Relaxed structures from a DFT study of the gas-phase protolysis WO2Cl2 + HN(CH3)2 → WO2(N(CH3)2)Cl + HCl

They can include metastable forms and fragments. Learned potentials proposed many of the starting structures.

The reactants' complex (2 C, 2 Cl, 7 H, 1 N, 2 O and 1 W atoms, singlet), relaxed in ωB97X-D3(BJ):
15
pbc="F F F"
W 0.186 0.545 1.712
Cl -0.058 1.353 3.843
Cl -1.55 -0.996 2.12
O 1.795 0.006 1.704
O 0.06 1.971 0.792
C 1.177 -0.325 -1.127
H 1.042 -0.811 -2.106
H 2.036 -0.758 -0.601
H 1.359 0.748 -1.273
N -0.039 -0.486 -0.299
H -0.16 -1.472 -0.082
C -1.24 -0.033 -1.036
H -1.134 1.04 -1.243
H -2.132 -0.197 -0.42
H -1.341 -0.586 -1.983
